First-principles data

| formula | space group | functional | result |
|---|---|---|---|
| cubic ScAgAuZn | F$\bar{4}$3m | r²SCAN | interband ε2 (3 eV) 8.7; interband ε2 (5 eV) 9.9 |
| orthorhombic Mg$_{2}$Al | Cmcm | r²SCAN | interband ε2 (3 eV) 4.9; interband ε2 (5 eV) 0.86 |
| monoclinic Y$_{4}$SnPS$_{2}$ | P2/m | r²SCAN | interband ε2 (3 eV) 8.5; interband ε2 (5 eV) 6.7 |
| orthorhombic Ag$_{6}$AuZn$_{5}$ | Immm | r²SCAN | interband ε2 (0.5 eV) 89; interband ε2 (0.75 eV) 26; interband ε2 (1 eV) 11; interband ε2 (1.25 eV) 5.9; interband ε2 (1.5 eV) 4.1; interband ε2 (2 eV) 5.9 |
| tetragonal HfTiMnFe | P4mm | r²SCAN | interband ε2 (0.5 eV) 38; interband ε2 (0.75 eV) 27; interband ε2 (1 eV) 21; interband ε2 (1.25 eV) 21; interband ε2 (1.5 eV) 17; interband ε2 (2 eV) 14 |
| monoclinic La$_{4}$Ni$_{2}$In$_{5}$ | P2/m | r²SCAN | interband ε2 (3 eV) 11; interband ε2 (5 eV) 6.7 |
| Ta2Be3Al | P63/mmc | r²SCAN | interband ε2 (3 eV) 16; interband ε2 (5 eV) 9.2 |
| cubic V$_{3}$AuC | Pm$\bar{3}$m | r²SCAN | interband ε2 (0.5 eV) 47; interband ε2 (0.75 eV) 49; interband ε2 (1 eV) 33; interband ε2 (1.25 eV) 33; interband ε2 (1.5 eV) 29; interband ε2 (2 eV) 27 |
| ScPd4Sn | C2/m | r²SCAN | interband ε2 (0.5 eV) 51; interband ε2 (0.75 eV) 35; interband ε2 (1 eV) 27; interband ε2 (1.25 eV) 19; interband ε2 (1.5 eV) 15; interband ε2 (2 eV) 14 |
| rhombohedral MgNi$_{4}$Al$_{3}$ | R$\bar{3}$m | r²SCAN | interband ε2 (0.5 eV) 32; interband ε2 (0.75 eV) 7.7; interband ε2 (1 eV) 5.6; interband ε2 (1.25 eV) 6.7; interband ε2 (1.5 eV) 6.3; interband ε2 (2 eV) 8.2 |
| Ta2NiPd6 | P42/mnm | r²SCAN | interband ε2 (3 eV) 23; interband ε2 (5 eV) 8.9 |
| Fe3Rh2 | P4/mmm | r²SCAN | interband ε2 (0.5 eV) 42; interband ε2 (0.75 eV) 36; interband ε2 (1 eV) 32; interband ε2 (1.25 eV) 25; interband ε2 (1.5 eV) 22; interband ε2 (2 eV) 28 |
| orthorhombic Lu$_{3}$Ge$_{4}$ | Cmcm | r²SCAN | interband ε2 (0.5 eV) 19; interband ε2 (0.75 eV) 23; interband ε2 (1 eV) 28; interband ε2 (1.25 eV) 28; interband ε2 (1.5 eV) 30; interband ε2 (2 eV) 23 |
| Ba2AuZn3Ga4 | P-4m2 | r²SCAN | interband ε2 (3 eV) 11; interband ε2 (5 eV) 6.0 |
| tetragonal CaAu$_{3}$Ge | I4mm | r²SCAN | interband ε2 (0.5 eV) 32; interband ε2 (0.75 eV) 17; interband ε2 (1 eV) 18; interband ε2 (1.25 eV) 23; interband ε2 (1.5 eV) 22; interband ε2 (2 eV) 16 |
| tetragonal CaRhIrGa$_{2}$ | P4/nmm | r²SCAN | interband ε2 (3 eV) 10; interband ε2 (5 eV) 4.5 |
| cubic Ca$_{6}$InO$_{8}$ | Fm$\bar{3}$m | r²SCAN | interband ε2 (0.5 eV) 2.1; interband ε2 (0.75 eV) 1.4; interband ε2 (1 eV) 1.7; interband ε2 (1.25 eV) 0.34; interband ε2 (1.5 eV) 0.31; interband ε2 (2 eV) 0.45 |
| MAX-phase Ti$_{2}$GaC | - | r²SCAN | interband ε2 (3 eV) 14; interband ε2 (5 eV) 11 |
| orthorhombic ScCu$_{6}$In$_{6}$ | Immm | r²SCAN | interband ε2 (3 eV) 16; interband ε2 (5 eV) 5.7 |
| orthorhombic LaRhIr$_{2}$B$_{2}$ | Cmmm | r²SCAN | interband ε2 (0.5 eV) 28; interband ε2 (0.75 eV) 26; interband ε2 (1 eV) 22; interband ε2 (1.25 eV) 19; interband ε2 (1.5 eV) 26; interband ε2 (2 eV) 21 |
| tetragonal Zr$_{6}$PdIn | I4/mmm | r²SCAN | interband ε2 (3 eV) 12; interband ε2 (5 eV) 10 |
| orthorhombic V$_{6}$MoFe | Cmmm | r²SCAN | interband ε2 (0.5 eV) 93; interband ε2 (0.75 eV) 66; interband ε2 (1 eV) 49; interband ε2 (1.25 eV) 37; interband ε2 (1.5 eV) 33; interband ε2 (2 eV) 27 |
| Nb$_{2}$CAs MAX phase | - | r²SCAN | interband ε2 (3 eV) 15; interband ε2 (5 eV) 11 |
| orthorhombic TaNiRuPd | Pmmm | r²SCAN | interband ε2 (3 eV) 26; interband ε2 (5 eV) 8.1 |
| orthorhombic Sc$_{6}$IrAg$_{5}$ | Cmmm | r²SCAN | interband ε2 (0.5 eV) 64; interband ε2 (0.75 eV) 22; interband ε2 (1 eV) 12; interband ε2 (1.25 eV) 10; interband ε2 (1.5 eV) 10; interband ε2 (2 eV) 8.0 |
| tetragonal EuFeOSe | P4/nmm | r²SCAN | interband ε2 (3 eV) 1.6; interband ε2 (5 eV) 7.9 |
| tetragonal Sc$_{4}$SnGe$_{2}$ | I$\bar{4}$2d | r²SCAN | interband ε2 (3 eV) 13; interband ε2 (5 eV) 9.0 |
| rhombohedral Sc$_{4}$Ru$_{2}$PdZn | R$\bar{3}$m | r²SCAN | interband ε2 (0.5 eV) 69; interband ε2 (0.75 eV) 49; interband ε2 (1 eV) 45; interband ε2 (1.25 eV) 36; interband ε2 (1.5 eV) 20; interband ε2 (2 eV) 13 |
| tetragonal Ca$_{2}$Ga$_{7}$Ge | P$\bar{4}$m2 | r²SCAN | interband ε2 (3 eV) 23; interband ε2 (5 eV) 5.6 |
| orthorhombic YSc$_{2}$Pt$_{2}$In$_{3}$ | Amm2 | r²SCAN | interband ε2 (3 eV) 13; interband ε2 (5 eV) 7.8 |
| Mg2NiPd | P4/mmm | r²SCAN | interband ε2 (3 eV) 11; interband ε2 (5 eV) 3.7 |
| RhPdPt2 | P4/mmm | r²SCAN | interband ε2 (3 eV) 13; interband ε2 (5 eV) 4.3 |